{"formula": "film of Zr3Ga2 on Ge(111)", "xc": "r2SCAN with HSE06 band edges", "remark": "this method failed its lab check", "Schottky barrier height for electrons [eV]": 0.56, "Schottky barrier height for holes [eV]": 0.10}